DFT-PBEsol predicts that Cd$_{5}$HgS$_{3}$Te$_{3}$ (Cm, monoclinic) (remark: doubtful: the gap is so narrow that the bands may be inverted) has a hole mass (harmonic mean over directions) of 0.109 m_e.
DFT-HSE06 predicts that Pb4CGe3 (P3m1) has a lowest optical phonon at the zone centre (negative if imaginary) of 14.75 cm⁻¹.
DFT-PBEsol predicts that SrYAgSe$_{3}$ (Cmcm, orthorhombic) (+1.5% isotropic strain within the (100) plane) has a hole mass (harmonic mean over directions) of 0.364 m_e, an energy relative to the unstrained cell of 3.045 meV/atom and a mean in-plane stress, positive in tension of 1.335 GPa.
PET-OMat-S (machine-learned potential) predicts that CoCu$_{7}$ (P2/m, monoclinic) has a formation energy of 0.06 eV per atom.
DFT (LDA) gives PtNi$_{3}$Cu$_{3}$Al (R3m, rhombohedral) a density of states within about 0.2 eV of the Fermi level of 0.586 states/eV per atom.
DFT-PBEsol predicts that YCo (P6$_{3}$/mmc, hexagonal) (at the lattice parameters of YRu) has a magnetic moment of 0.30 μB per atom. In experiments on YCo (amorphous), the saturation moment per atom is 0.3 μB (film, 4.2 K).
SevenNet-l3i5 (machine-learned potential) gives RbK2P (Pm-3m, cubic) a shear modulus (Hill average) of 4.09 GPa, a Young's modulus (Hill average) of 10.72 GPa, a highest zone-centre vibration of the computed cell of 222.4 cm⁻¹, an energy relative to the Fm-3m order of 87.23 meV/atom, a Poisson's ratio (Hill average) of 0.309 and a longitudinal speed of sound in a polycrystal of 2.724 km/s.
DFT (LDA) predicts that CaAuBi (P4/nmm) has a density of states within about 0.2 eV of the Fermi level of 0.264 states/eV per atom.
HSE06@PBE gives Al$_{8}$PAs$_{3}$Sb$_{4}$ (C2, monoclinic) (uniaxial strain ∥ [010]: -1.5%) a calculated band gap of 1.68 eV.
PBEsol+SOC gives D019 MoCo$_{3}$ a density of states within about 0.2 eV of the Fermi level of 0.803 states/eV per atom, a largest spin moment on one atom of 0.338 μB and a largest orbital moment on one atom, in size of 0.011 μB.
WC gives WPd$_{8}$ (I4/mmm, tetragonal) (at the lattice parameters of WRu$_{8}$) a density of states within about 0.2 eV of the Fermi level of 0.718 states/eV per atom.
SG4 gives Sc$_{4}$Pt$_{3}$Zn (P4/mmm, tetragonal) a density of states within about 0.2 eV of the Fermi level of 0.558 states/eV per atom.
r2SCAN+D3(BJ) predicts that C2H6Mg (P21/c) has a volume of 8.3 Å³ per atom.
rVV10 gives V$_{2}$Pt$_{2}$Se$_{5}$Te$_{3}$ (P3m1, trigonal) (at the lattice parameters of Ta$_{2}$Pt$_{2}$Se$_{5}$Te$_{3}$) a calculated band gap of 0.00 eV.
DFT-r2SCAN predicts that Ag5Te2Se (C2/c) (+2.4% biaxial strain in the (001) plane, other dimensions held) has a mean distance to the nearest neighbour of 2.679 Å, a shortest distance from Te to its first shell of neighbours of 2.766 Å and a longest distance from Te to its first shell of neighbours of 3.073 Å.
PET-OMAD-S (machine-learned potential) predicts that PbN3Cl (P21/m) has a volume of 16.7 Å³ per atom.
PET-MAD-S 1.6+D3(BJ) (machine-learned potential) predicts that C$_{4}$H$_{3}$BrN$_{2}$ (P2$_{1}$/c, monoclinic) has a formation energy of 0.03 eV per atom.
DFT-r2SCAN predicts that ZnPtO3 (Cmmm) has a hole mass (harmonic mean over directions) of 1.371 m_e and a median energy of the optical transitions of 5.161 eV.
PET-OMat-S (machine-learned potential) gives Ti$_{8}$Ru$_{3}$Pd (P4/mmm, tetragonal) a volume of 15.5 Å³ per atom.
SOGGA gives Ni$_{3}$AuO (Pm$\bar{3}$m, cubic) a Poisson's ratio (Hill average) of 0.377, a longitudinal speed of sound in a polycrystal of 5.005 km/s, a transverse speed of sound in a polycrystal of 2.223 km/s and an elastic Debye temperature of 336.2 K.
mBEEF predicts that Hg2Pt2Ga (Immm) (remark: doubtful: it includes the strain energy of another functional's geometry) has a formation energy of -0.22 eV per atom.
DFT-PBEsol predicts that W2RuNi (P4/mmm) has a density of states within about 0.2 eV of the Fermi level of 0.550 states/eV per atom, a mean Fermi velocity of 4.934 10⁵ m/s, a shear modulus (Hill average) of 136.0 GPa, a Young's modulus (Hill average) of 356.0 GPa, an elastic constant C11 of 406.3 GPa and an elastic constant C12 of 301.6 GPa.
DFT-PBEsol predicts that Li$_{3}$NpO$_{4}$ (Fmmm, orthorhombic) has a shear modulus (Hill average) of 55.64 GPa, a Young's modulus (Hill average) of 139.8 GPa, a largest spin moment on one atom of 1.650 μB, a Poisson's ratio (Hill average) of 0.256, a longitudinal speed of sound in a polycrystal of 5.115 km/s and a transverse speed of sound in a polycrystal of 2.930 km/s.
DFT-PBEsol predicts that PuIn$_{2}$ (Cmmm, orthorhombic) (+2.25% isotropic strain within the (100) plane) (remark: not the ground state) has a volume of 24.1 Å³ per atom.
DFT (LDA) predicts that Sc$_{4}$CGa$_{2}$ (I4/mmm, tetragonal) has a calculated band gap of 0.00 eV.
rev-vdW-DF2 predicts that Hf4ZrS6Se4 (P3m1) (at 0.5 GPa) has an electron effective mass of 0.53 electron masses.
rev-vdW-DF2 predicts that Mg2Ge2Se3Te3 (Cm) (-1% biaxial strain in the (001) plane) has a density of states within about 0.2 eV of the Fermi level of 0.168 states/eV per atom, an energy relative to the unstrained cell of 0.957 meV/atom and a mean in-plane stress, positive in tension of -0.544 GPa.
DFT-r2SCAN gives Ti3Ru (Fm-3m) (at 7.5 GPa) a calculated band gap of 0.00 eV.
DFT-r2SCAN gives Cd$_{4}$ZnS$_{5}$ (I$\bar{4}$m2, tetragonal) (-1.6% isotropic strain within the (001) plane) a volume of 23.9 Å³ per atom.
DFT-r2SCAN gives NiAs-type AlAs ((0001) plane strained biaxially by +2%, remaining dimensions unchanged) a mean distance to the nearest neighbour of 2.661 Å, a shortest distance from As to its first shell of neighbours of 2.661 Å and a longest distance from As to its first shell of neighbours of 2.661 Å.
DFT-PBEsol predicts that ScMn$_{6}$Al$_{2}$Ge$_{4}$ (P$\bar{6}$m2, hexagonal) (↑↓↑↓ spin stacking of (0001) planes) has a lattice constant a of 4.974 Å, a lattice constant c of 8.133 Å, a density of 6.853 g/cm³ and a mean distance to the nearest neighbour of 2.520 Å.
r2SCAN+D3(BJ) predicts that C6H8N2O2 (P21/c) (at 4.5 GPa) has a longest distance from C to its first shell of neighbours of 1.468 Å and a change in volume of -15.58 %.